Mo (Im-3m), Mn_Mo + H_i defect complex, cell with 108 lattice sites, defect–defect distance 3.62 Å, 1 bridging host atom, H 4-fold coordinated to Mo / DFT-r2SCAN / nearest H–Mo separation 1.83 Å